Relaxed structures from a DFT study of interstitial H near the interface of SiO2 on GaN(1-100)

They can include metastable forms and reference structures, such as a clean host or a free molecule. Learned potentials proposed many of the starting structures, and made any amorphous part.

A periodic cell (Ga80H5N80O70Si35, charge +1), relaxed in r2SCAN:
270
Lattice="12.7344 0 0 0 10.3688 0 -0.7418 0.9081 25.2844" pbc="T T T"
N 10.897 4.705 0.404
Ga 10.91 2.734 0.578
N 4.576 4.844 0.62
Ga 10.938 7.939 0.634
Ga 1.396 8.047 0.594
N 10.858 9.892 0.635
N 1.468 10.036 0.59
Ga 1.408 2.799 0.667
N 7.716 4.614 0.686
N 1.399 4.752 0.656
Ga 7.746 8.019 0.676
Ga 4.598 2.888 0.786
Ga 4.555 8.065 0.79
N 4.627 10.018 0.817
Ga 7.739 2.703 0.929
N 7.708 9.988 0.889
Ga 12.524 0.242 1.476
Ga 9.342 5.366 1.527
Ga 12.483 5.428 1.451
N 12.517 2.192 1.563
Ga 6.175 5.43 1.634
Ga 2.971 5.486 1.577
N 9.348 7.314 1.617
N 12.552 7.379 1.581
Ga 9.355 0.214 1.707
Ga 2.99 0.288 1.672
N 2.986 2.238 1.673
N 9.412 2.158 1.716
N 2.924 7.426 1.666
N 6.166 7.374 1.673
Ga 6.159 0.271 1.813
N 6.117 2.209 1.821
N 12.508 4.792 3.339
Ga 12.511 2.83 3.397
N 2.973 4.817 3.426
N 9.352 4.779 3.409
Ga 9.357 7.973 3.45
Ga 12.532 8.011 3.41
N 12.531 9.975 3.366
Ga 9.378 2.827 3.505
Ga 2.969 2.863 3.485
N 6.156 4.808 3.483
Ga 2.946 8.032 3.486
Ga 6.167 8.002 3.505
N 9.36 9.932 3.516
N 2.97 9.991 3.491
Ga 6.157 2.86 3.588
N 6.164 9.951 3.591
Ga 1.35 0.257 4.345
Ga 1.352 5.438 4.32
Ga 10.948 5.425 4.332
Ga 7.781 0.233 4.435
Ga 10.968 0.229 4.368
Ga 4.56 0.256 4.411
N 1.359 2.211 4.372
N 4.541 2.209 4.447
N 7.78 2.191 4.439
N 10.967 2.186 4.405
Ga 7.774 5.426 4.375
Ga 4.551 5.453 4.379
N 1.361 7.39 4.409
N 4.544 7.398 4.416
N 7.768 7.37 4.412
N 10.963 7.374 4.385
Ga 10.939 2.838 6.225
Ga 1.346 2.86 6.196
Ga 4.572 2.873 6.247
N 1.359 4.807 6.184
N 4.562 4.813 6.228
N 7.764 4.79 6.224
N 10.939 4.793 6.194
Ga 1.373 8.016 6.236
Ga 7.767 8.011 6.243
Ga 10.958 8.013 6.224
N 1.385 9.988 6.218
N 4.572 9.972 6.243
N 10.961 9.969 6.221
Ga 7.774 2.837 6.256
Ga 4.553 8.014 6.253
N 7.768 9.963 6.266
Ga 3.005 0.338 7.006
N 2.955 2.24 7.13
Ga 2.949 5.429 7.122
Ga 6.171 5.432 7.139
Ga 9.358 5.424 7.145
Ga 12.513 5.438 7.141
Ga 6.169 10.616 7.136
Ga 9.369 10.609 7.147
N 6.163 2.2 7.153
N 9.359 2.195 7.178
N 12.521 2.204 7.155
N -0.193 7.392 7.207
N 2.958 7.387 7.205
N 6.152 7.382 7.16
N 9.37 7.376 7.153
Ga -0.21 10.624 7.153
H 2.009 9.636 8.375
N 2.824 9.921 8.937
Ga -0.247 2.847 8.978
Ga 2.938 2.848 8.962
Ga 6.161 2.837 8.977
Ga 9.334 2.834 9.015
N -0.232 4.799 8.988
N 2.943 4.801 8.969
N 6.165 4.785 8.983
N 9.347 4.783 8.992
Ga 6.15 8.002 8.995
Ga 9.368 8.012 8.982
N -0.202 9.973 9.001
N 6.117 9.958 8.962
N 9.341 9.969 8.983
Ga 2.978 7.891 9.087
Ga -0.191 8.013 9.064
N 4.538 2.166 9.848
N 1.353 2.199 9.873
N 7.726 2.203 9.944
N 10.921 2.198 9.943
Ga 1.349 5.444 9.919
Ga 4.563 5.414 9.877
Ga 7.764 5.399 9.933
N 7.761 7.354 9.856
Ga 4.594 10.608 9.922
Ga 7.731 10.619 9.868
Ga 10.923 10.608 9.916
Ga 10.917 5.413 9.955
N 4.57 7.37 9.992
N 10.947 7.369 9.956
N 1.394 7.394 10.095
Ga 1.286 10.645 10.053
Ga 7.761 8.022 11.645
Ga 4.531 2.835 11.667
Ga 1.357 2.886 11.663
N 1.344 4.837 11.729
N 4.546 4.787 11.677
N 4.489 9.944 11.696
N 7.698 9.969 11.662
N 10.931 9.952 11.732
Ga 7.697 2.828 11.811
Ga 10.923 2.848 11.785
N 7.774 4.768 11.791
N 10.893 4.794 11.805
Ga 10.942 8.001 11.784
N 1.358 9.931 11.811
Ga 4.56 8.006 11.862
Ga 1.396 8.002 12.046
N 2.932 2.219 12.523
N -0.182 2.146 12.62
N 9.317 2.142 12.642
N 6.236 7.32 12.606
Ga 9.301 10.579 12.595
N 6.068 2.126 12.709
Ga 2.971 5.408 12.662
Ga 6.136 5.364 12.654
N 9.304 7.415 12.653
Ga -0.244 10.549 12.742
Ga 6.116 10.537 12.657
Ga 2.945 10.616 12.745
Ga -0.236 5.369 12.768
Ga 9.327 5.432 12.818
N -0.262 7.321 12.92
N 3.084 7.363 13.112
H 9.341 2.416 13.628
Si 2.882 2.857 14.174
O 2.875 4.442 14.16
O 5.98 4.391 14.177
O 6.046 9.521 14.166
O 9.133 9.77 14.188
H 2.935 10.262 14.215
Si 0.018 2.757 14.26
Si 5.747 2.82 14.328
O -0.199 4.34 14.265
Si 6.349 7.952 14.257
Si 9.196 8.175 14.264
O -0.247 9.607 14.3
Si 12.129 8.064 14.539
O 9.456 5.021 14.586
O 1.494 2.287 14.782
O 4.262 2.34 14.82
O 5.192 7.055 14.941
Si 3.616 7.467 14.912
O 7.805 7.596 14.893
O 10.581 7.747 14.951
O 11.63 1.912 15.053
O 6.673 2.122 15.413
O 3.679 8.905 15.693
O 0.148 7.359 15.767
O 2.832 6.433 15.862
Si 9.347 4.697 16.164
O 7.887 4.111 16.496
Si 11.356 2.28 16.606
O 10.377 3.532 16.602
Si 7.266 2.672 16.813
O 8.248 1.452 17.123
O 9.594 5.872 17.241
O 0.033 2.704 17.252
Si 3.887 9.161 17.304
O 10.772 1.018 17.421
Si 0.084 7.58 17.39
Si 2.771 6.406 17.5
O 0.393 9.16 17.565
O 2.785 10.294 17.662
O 1.229 6.58 17.953
O 3.619 7.703 17.976
O 5.283 9.625 18.005
O 6.284 2.919 18.052
Si 9.348 1.058 18.198
O 3.41 5.086 18.171
O 11.46 7.292 18.19
Si 1.422 9.985 18.486
Si 10.102 6.53 18.624
Si 0.417 2.501 18.81
O 9.018 10.004 18.805
O 0.794 0.961 19.074
O 1.626 3.464 19.131
O 8.919 7.494 19.147
O 9.381 2.224 19.323
Si 3.096 4.003 19.348
O 4.136 2.778 19.362
Si 5.723 2.544 19.513
Si 5.622 9.838 19.608
O 11.916 2.935 19.734
O 1.81 8.995 19.676
O 6.039 1.008 19.855
O 10.429 5.582 19.921
Si 8.541 8.885 19.85
O 6.927 8.968 20.058
Si 10.572 2.382 20.416
O 4.297 9.542 20.515
O 6.365 3.429 20.717
O 3.149 4.639 20.823
Si 2.9 8.755 20.825
O 10.882 0.897 20.942
O 3.277 7.205 20.877
O 8.158 5.327 21.15
O 5.476 5.843 21.212
O 9.415 9.081 21.22
Si 9.758 5.067 21.314
O 10.072 3.483 21.481
Si 6.678 4.794 21.524
Si 3.876 5.88 21.514
O 12.057 8.974 21.768
Si 10.71 9.898 21.784
O 2.063 9.129 22.146
O 10.35 5.756 22.695
Si 0.58 9.278 22.781
O 3.482 5.803 23.097
O 0.319 10.868 23.103
O 6.681 4.68 23.152
O 10.539 10.418 23.302
O 2.636 0.892 23.833
O 8.222 11.048 23.809
O 8.271 6.602 23.932
O 5.437 11.078 23.877
Si 9.878 6.465 24.082
O 5.632 6.831 24.128
Si 1.101 1.289 24.242
Si 6.896 5.854 24.233
O 0.543 8.422 24.151
Si 9.756 1.037 24.269
O 10.106 2.601 24.354
O 0.792 2.853 24.353
Si 4.039 6.633 24.352
O 10.442 7.924 24.357
Si 6.872 1.177 24.527
Si 4.038 1.308 24.485
O 4.084 2.904 24.532
O 3.473 8.112 24.511
H 7.06 8.73 24.455
O 6.967 2.749 24.651
H 0.689 6.001 24.975

A periodic cell (Ga80H5N80O70Si35, net moment 1 μB), relaxed in r2SCAN:
270
Lattice="12.7344 0 0 0 10.3688 0 -0.7418 0.9081 25.2844" pbc="T T T"
N 10.895 4.71 0.389
Ga 10.909 2.737 0.572
N 1.407 4.755 0.637
N 4.578 4.848 0.612
Ga 10.936 7.945 0.632
Ga 1.401 8.05 0.593
N 10.855 9.897 0.628
N 1.473 10.039 0.58
Ga 1.413 2.802 0.659
N 7.711 4.618 0.673
Ga 7.738 8.025 0.675
Ga 4.598 2.891 0.786
Ga 4.554 8.069 0.796
N 4.627 10.023 0.814
Ga 7.733 2.707 0.924
N 7.7 9.992 0.886
Ga 12.492 5.435 1.428
Ga 12.529 0.242 1.466
N 12.518 2.191 1.547
Ga 9.334 5.374 1.509
Ga 6.171 5.433 1.639
Ga 2.974 5.486 1.579
N 9.344 7.323 1.609
N 12.553 7.387 1.571
Ga 9.348 0.214 1.701
Ga 2.991 0.29 1.68
N 2.986 2.241 1.667
N 9.408 2.158 1.706
N 2.924 7.428 1.664
N 6.165 7.377 1.673
Ga 6.152 0.274 1.826
N 6.117 2.214 1.82
N 12.535 4.783 3.307
Ga 12.536 2.829 3.382
N 2.977 4.815 3.419
N 9.326 4.772 3.383
Ga 9.345 7.98 3.447
Ga 12.543 8.017 3.407
N 12.527 9.982 3.36
Ga 9.354 2.828 3.495
Ga 2.974 2.86 3.488
N 6.154 4.808 3.48
Ga 2.948 8.03 3.493
Ga 6.158 8.005 3.512
N 9.361 9.939 3.516
N 2.969 9.986 3.489
Ga 6.148 2.858 3.595
N 6.153 9.953 3.601
Ga 10.95 5.35 4.245
Ga 10.968 0.301 4.306
Ga 1.364 5.436 4.324
N 10.959 7.323 4.332
Ga 7.771 0.232 4.447
Ga 1.358 0.252 4.362
N 1.363 2.205 4.367
N 7.775 2.188 4.439
N 10.967 2.246 4.39
Ga 4.55 5.447 4.393
Ga 7.763 5.432 4.377
N 1.355 7.388 4.407
N 4.544 7.392 4.418
N 7.769 7.377 4.414
Ga 4.543 0.253 4.451
N 4.54 2.207 4.451
Ga 1.388 2.834 6.203
Ga 10.943 2.863 6.233
N 1.395 4.782 6.174
N 4.561 4.797 6.232
N 7.735 4.782 6.216
N 10.941 4.877 6.195
Ga 10.966 7.334 6.224
Ga 1.378 8.024 6.244
H 10.899 9.236 6.228
N 1.362 9.98 6.212
N 10.943 10.248 6.216
Ga 4.553 2.843 6.27
Ga 7.742 2.837 6.259
Ga 4.548 8.021 6.263
Ga 7.755 8.018 6.251
N 4.546 9.969 6.267
N 7.764 9.971 6.277
N 2.955 2.19 7.148
Ga 2.967 5.439 7.142
Ga -0.155 0.303 7.19
Ga 9.304 0.32 7.195
N -0.205 2.248 7.162
N 6.158 2.193 7.168
N 9.347 2.26 7.191
Ga -0.133 5.344 7.196
Ga 9.284 5.348 7.2
Ga 6.151 5.436 7.156
N -0.158 7.326 7.225
N 9.333 7.328 7.177
N 2.954 7.39 7.2
N 6.152 7.385 7.168
Ga 2.956 10.606 7.167
Ga 6.141 10.607 7.167
Ga -0.222 2.832 9.014
Ga 2.96 2.835 8.973
Ga 6.163 2.841 9
N -0.216 4.78 9.029
N 2.953 4.794 8.974
N 6.17 4.795 8.996
N 9.347 4.779 9.035
Ga 6.14 8.017 9.013
Ga 9.372 8.022 8.999
N -0.205 9.968 8.989
N 2.956 9.968 8.996
N 6.143 9.966 8.99
N 9.35 9.979 8.989
Ga 9.337 2.837 9.056
Ga -0.178 8.017 9.072
Ga 2.957 8.023 9.064
N 1.373 2.169 9.872
N 4.564 2.184 9.872
Ga 4.556 5.44 9.886
Ga 1.382 5.458 9.933
N 7.766 7.364 9.869
Ga 4.548 10.593 9.919
Ga 7.728 10.622 9.893
Ga 10.945 10.607 9.922
N 7.734 2.208 9.967
N 10.931 2.195 9.956
Ga 7.755 5.412 9.96
Ga 10.93 5.418 9.973
N 4.55 7.389 9.989
N 10.953 7.371 9.957
Ga 1.385 10.575 9.953
N 1.401 7.402 10.09
Ga 4.549 2.845 11.672
Ga 1.378 2.867 11.65
N 1.362 4.829 11.736
N 4.559 4.802 11.69
Ga 7.771 8.034 11.659
N 4.53 9.957 11.739
N 7.72 9.978 11.688
N 10.946 9.951 11.735
Ga 7.708 2.834 11.831
Ga 10.94 2.848 11.797
N 7.781 4.776 11.814
N 10.906 4.796 11.818
Ga 10.958 8.003 11.788
N 1.383 9.93 11.774
Ga 4.571 8.022 11.859
Ga 1.415 8.009 12.035
N 2.95 2.224 12.534
N -0.164 2.144 12.625
N 6.249 7.333 12.626
Ga 9.324 10.584 12.608
N 6.084 2.139 12.732
N 9.334 2.148 12.659
Ga 2.984 5.413 12.673
Ga 6.141 5.378 12.671
N 9.321 7.42 12.664
Ga -0.204 10.544 12.707
Ga 6.13 10.545 12.681
Ga 2.96 10.613 12.734
Ga -0.214 5.367 12.769
Ga 9.339 5.439 12.824
N -0.245 7.32 12.923
N 3.104 7.367 13.132
H 9.361 2.423 13.644
Si 2.893 2.859 14.178
O 2.883 4.446 14.174
O 5.983 4.407 14.2
O 6.095 9.538 14.207
O 9.167 9.775 14.206
H 2.883 10.279 14.21
Si 0.034 2.756 14.258
Si 5.753 2.834 14.337
O -0.193 4.338 14.272
Si 6.374 7.965 14.274
Si 9.22 8.179 14.273
O -0.23 9.613 14.285
Si 12.151 8.072 14.529
O 9.461 5.018 14.595
O 1.505 2.294 14.796
O 4.271 2.348 14.838
Si 3.636 7.476 14.909
O 7.832 7.598 14.908
O 5.216 7.077 14.971
O 10.606 7.748 14.96
O 11.642 1.918 15.06
O 6.681 2.14 15.426
O 3.685 8.917 15.698
O 0.172 7.376 15.768
O 2.856 6.444 15.873
Si 9.358 4.705 16.169
O 7.898 4.128 16.528
Si 11.367 2.29 16.605
O 10.382 3.537 16.618
Si 7.274 2.686 16.821
O 8.258 1.465 17.13
O 9.615 5.884 17.241
O 0.04 2.718 17.26
Si 3.9 9.173 17.301
O 10.786 1.029 17.428
Si 0.102 7.595 17.386
Si 2.789 6.422 17.504
O 0.405 9.176 17.568
O 2.802 10.308 17.671
O 1.246 6.598 17.958
O 3.633 7.72 17.988
O 5.296 9.637 18.008
O 6.291 2.921 18.062
Si 9.361 1.07 18.199
O 3.425 5.104 18.186
O 11.48 7.306 18.195
Si 1.436 10 18.486
Si 10.12 6.543 18.621
Si 0.427 2.513 18.813
O 9.028 10.018 18.808
O 0.809 0.975 19.079
O 1.633 3.481 19.131
O 8.936 7.505 19.145
O 9.392 2.235 19.327
O 4.138 2.782 19.363
Si 3.105 4.013 19.351
Si 5.726 2.547 19.517
Si 5.63 9.841 19.61
O 11.931 2.945 19.746
O 1.817 9.009 19.68
Si 8.553 8.895 19.848
O 6.04 1.012 19.869
O 10.439 5.592 19.918
O 6.939 8.973 20.057
Si 10.583 2.391 20.419
O 4.308 9.537 20.519
O 6.365 3.433 20.721
O 3.158 4.636 20.831
Si 2.907 8.756 20.823
O 10.892 0.904 20.941
O 3.276 7.202 20.866
O 8.161 5.331 21.138
O 5.479 5.85 21.209
O 9.423 9.09 21.219
Si 9.762 5.077 21.307
O 10.079 3.493 21.481
Si 6.682 4.8 21.52
Si 3.879 5.884 21.515
O 12.062 8.979 21.765
Si 10.718 9.905 21.784
O 2.071 9.123 22.146
O 10.35 5.771 22.684
Si 0.587 9.28 22.78
O 6.689 4.683 23.145
O 3.477 5.815 23.094
O 0.328 10.871 23.095
O 10.541 10.428 23.298
O 2.641 0.896 23.825
O 8.218 11.05 23.805
O 8.268 6.61 23.918
O 5.435 11.082 23.871
Si 9.876 6.473 24.075
O 5.631 6.834 24.107
O 0.545 8.424 24.147
Si 1.106 1.292 24.238
Si 6.895 5.86 24.226
Si 9.752 1.042 24.266
O 10.098 2.607 24.343
O 0.796 2.856 24.341
O 10.437 7.934 24.348
Si 4.04 6.641 24.352
Si 6.868 1.18 24.527
Si 4.039 1.311 24.486
O 4.084 2.907 24.528
O 3.479 8.122 24.508
H 7.046 8.737 24.452
O 6.965 2.753 24.645
H 0.708 6.002 24.955

A periodic cell (Ga80H5N80O70Si35, charge +1), relaxed in r2SCAN:
270
Lattice="12.7344 0 0 0 10.3688 0 -0.7418 0.9081 25.2844" pbc="T T T"
N 10.902 4.714 0.409
Ga 10.912 2.744 0.58
N 4.583 4.853 0.622
Ga 10.942 7.947 0.638
Ga 1.405 8.057 0.593
N 10.862 9.9 0.64
N 1.475 10.047 0.587
Ga 1.414 2.809 0.667
N 7.722 4.622 0.691
N 1.404 4.762 0.658
Ga 7.752 8.028 0.683
Ga 4.609 2.898 0.784
Ga 4.566 8.071 0.791
N 4.643 10.025 0.81
Ga 7.744 2.712 0.935
N 7.713 9.996 0.896
Ga 12.487 5.439 1.45
Ga 12.526 0.251 1.465
Ga 9.346 5.375 1.532
Ga 3.012 0.297 1.649
N 12.523 2.2 1.565
Ga 6.181 5.438 1.64
Ga 2.979 5.497 1.575
N 9.355 7.323 1.624
N 12.561 7.391 1.584
Ga 9.359 0.224 1.714
N 2.994 2.246 1.67
N 9.418 2.168 1.722
N 2.931 7.437 1.667
N 6.172 7.381 1.679
Ga 6.164 0.279 1.824
N 6.122 2.217 1.826
N 12.508 4.806 3.34
Ga 12.504 2.851 3.393
N 2.982 4.83 3.423
N 9.355 4.789 3.414
Ga 12.541 8.013 3.411
N 12.545 9.99 3.372
Ga 9.376 2.838 3.512
Ga 2.992 2.885 3.478
N 6.16 4.813 3.489
Ga 2.956 8.03 3.49
Ga 6.173 8.008 3.513
Ga 9.36 7.982 3.458
N 9.365 9.941 3.525
N 2.995 9.993 3.47
Ga 6.162 2.865 3.597
N 6.16 9.958 3.604
Ga 1.404 0.339 4.231
Ga 1.358 5.427 4.321
Ga 10.949 5.436 4.34
Ga 7.78 0.239 4.446
Ga 10.965 0.249 4.373
Ga 4.558 0.263 4.438
N 1.368 2.25 4.363
N 4.543 2.212 4.45
N 7.783 2.197 4.446
N 10.972 2.199 4.41
Ga 7.776 5.432 4.386
Ga 4.558 5.452 4.393
N 1.37 7.385 4.413
N 4.549 7.398 4.421
N 7.774 7.377 4.419
N 10.971 7.389 4.392
H 0.396 9.604 5.673
N 1.251 9.937 6.141
Ga 1.352 2.853 6.21
Ga 10.925 2.852 6.232
N 1.364 4.806 6.19
N 4.562 4.794 6.234
N 7.763 4.792 6.23
N 10.934 4.802 6.197
Ga 10.954 8.011 6.24
N 10.966 9.979 6.232
Ga 4.555 2.845 6.263
Ga 7.764 2.839 6.269
Ga 1.415 7.878 6.274
Ga 4.563 8.011 6.26
Ga 7.763 8.013 6.256
N 4.52 9.967 6.26
N 7.753 9.966 6.271
N 2.929 2.183 7.136
Ga 2.965 5.41 7.148
Ga 3.003 0.264 7.203
N 6.155 2.195 7.162
N 9.354 2.198 7.184
N 12.512 2.232 7.17
Ga 6.169 5.428 7.154
Ga 9.352 5.429 7.159
Ga 12.507 5.42 7.158
N -0.193 7.381 7.214
N 2.986 7.37 7.221
N 6.154 7.381 7.168
N 9.37 7.383 7.161
Ga 6.151 10.61 7.163
Ga 9.349 10.612 7.163
Ga 12.444 0.321 7.272
Ga 2.947 2.835 8.981
Ga 6.159 2.841 8.996
Ga 9.335 2.839 9.029
Ga -0.235 2.86 9.013
N -0.228 4.805 9.001
N 2.948 4.787 8.975
N 6.165 4.793 8.991
N 9.349 4.789 8.998
Ga 6.141 8.013 9.013
Ga 9.366 8.02 8.998
N -0.219 9.968 9.029
N 2.927 9.963 8.983
N 6.132 9.965 8.98
N 9.347 9.977 8.993
Ga -0.184 8.013 9.077
Ga 2.954 8.013 9.081
N 1.359 2.178 9.869
N 4.553 2.18 9.861
Ga 4.556 5.436 9.885
Ga 7.763 5.406 9.944
Ga 1.365 5.457 9.924
N 7.76 7.36 9.864
Ga 4.546 10.591 9.919
Ga 7.727 10.625 9.883
Ga 10.919 10.614 9.949
N 7.732 2.211 9.953
N 10.923 2.204 9.952
Ga 10.918 5.419 9.967
N 4.547 7.388 9.986
N 10.947 7.373 9.96
Ga 1.367 10.587 9.97
N 1.397 7.402 10.088
Ga 4.543 2.842 11.671
Ga 1.369 2.87 11.656
N 1.353 4.831 11.726
N 4.553 4.798 11.682
Ga 7.767 8.031 11.655
N 4.517 9.953 11.727
N 7.713 9.977 11.677
N 10.935 9.953 11.749
Ga 7.703 2.833 11.823
Ga 10.93 2.851 11.799
N 7.78 4.774 11.799
N 10.899 4.797 11.811
Ga 10.95 8.003 11.793
N 1.377 9.93 11.777
Ga 4.567 8.018 11.862
Ga 1.407 8.011 12.045
N 2.943 2.222 12.526
N -0.172 2.146 12.621
N 6.243 7.329 12.614
Ga 9.309 10.584 12.617
N 6.08 2.135 12.72
N 9.325 2.148 12.655
Ga 2.978 5.411 12.667
Ga 6.14 5.374 12.662
N 9.312 7.419 12.66
Ga -0.213 10.547 12.719
Ga 6.124 10.542 12.673
Ga 2.955 10.613 12.738
Ga -0.222 5.368 12.767
Ga 9.333 5.438 12.824
N -0.25 7.321 12.919
N 3.091 7.365 13.117
H 9.349 2.426 13.639
Si 2.889 2.858 14.175
O 2.878 4.444 14.164
O 5.985 4.401 14.186
O 6.079 9.529 14.19
O 9.143 9.771 14.207
H 2.891 10.27 14.211
Si 0.028 2.756 14.26
Si 5.753 2.829 14.334
O -0.194 4.339 14.265
Si 6.363 7.958 14.267
Si 9.208 8.175 14.273
O -0.226 9.61 14.286
Si 12.145 8.07 14.534
O 9.466 5.023 14.591
O 1.501 2.289 14.786
O 4.268 2.344 14.825
O 5.202 7.064 14.949
Si 3.625 7.474 14.91
O 7.819 7.589 14.9
O 10.598 7.751 14.952
O 11.637 1.917 15.057
O 6.677 2.135 15.424
O 3.685 8.913 15.694
O 0.163 7.369 15.767
O 2.844 6.44 15.865
Si 9.357 4.705 16.168
O 7.896 4.123 16.506
Si 11.365 2.288 16.607
O 10.384 3.539 16.609
Si 7.273 2.684 16.82
O 8.256 1.463 17.131
O 9.606 5.881 17.244
O 0.041 2.713 17.256
Si 3.897 9.169 17.302
O 10.781 1.027 17.426
Si 0.097 7.589 17.389
Si 2.783 6.415 17.502
O 0.403 9.169 17.567
O 2.797 10.303 17.666
O 1.241 6.589 17.956
O 3.629 7.714 17.98
O 5.293 9.634 18.006
O 6.296 2.932 18.064
Si 9.358 1.069 18.202
O 3.422 5.097 18.177
O 11.473 7.301 18.192
Si 1.433 9.994 18.486
Si 10.115 6.54 18.625
Si 0.427 2.508 18.812
O 9.029 10.016 18.812
O 0.803 0.968 19.077
O 1.636 3.471 19.131
O 8.933 7.504 19.151
O 9.392 2.234 19.329
Si 3.106 4.011 19.35
O 4.145 2.787 19.369
Si 5.733 2.551 19.519
Si 5.632 9.845 19.608
O 11.93 2.942 19.742
O 1.818 9.005 19.68
O 6.047 1.015 19.861
O 10.439 5.593 19.925
Si 8.551 8.894 19.852
O 6.937 8.975 20.06
Si 10.584 2.392 20.42
O 4.307 9.547 20.518
O 6.373 3.433 20.729
O 3.156 4.644 20.828
Si 2.91 8.762 20.824
O 3.284 7.211 20.881
O 10.891 0.908 20.953
O 8.166 5.335 21.156
O 5.484 5.849 21.219
O 9.422 9.091 21.226
Si 9.766 5.076 21.315
O 10.083 3.493 21.486
Si 6.687 4.8 21.529
Si 3.883 5.886 21.515
O 12.063 8.981 21.771
Si 10.717 9.906 21.787
O 2.073 9.135 22.149
O 10.356 5.766 22.699
Si 0.59 9.285 22.779
O 3.49 5.81 23.1
O 0.329 10.877 23.1
O 6.692 4.688 23.158
O 10.548 10.422 23.31
O 2.645 0.905 23.834
O 8.229 11.054 23.816
O 8.277 6.615 23.941
O 5.449 11.088 23.874
Si 9.884 6.474 24.085
O 5.64 6.842 24.133
Si 1.108 1.3 24.237
Si 6.903 5.864 24.237
O 0.55 8.431 24.152
Si 9.764 1.044 24.271
O 10.115 2.607 24.359
O 0.798 2.863 24.353
Si 4.047 6.641 24.352
O 10.453 7.931 24.365
Si 6.88 1.185 24.533
Si 4.051 1.317 24.479
O 4.096 2.913 24.531
O 3.478 8.119 24.514
H 7.066 8.74 24.461
O 6.978 2.757 24.658
H 0.694 6.01 24.975
